We ran HSE06 on r2SCAN geometries on a Zn atom (bonded to 4 O; to 5 O without the defect; 2.50 Å from the defect) at an O vacancy holding one H (charge +1; as H on metal; the missing O was bonded to 1 In, 1 Ga and 2 Zn; nearest metals Ga at 1.9 Å, Zn at 2.1 Å, Zn at 2.5 Å, In at 2.6 Å and Ga at 3.5 Å) in InGaZnO$_{4}$ quenched into the amorphous state at 3 K ps⁻¹ (remark: such values missed their lab check; a learned potential made the glass) and found that its ⁶⁷Zn NQCC (C_Q) is -30.5 MHz.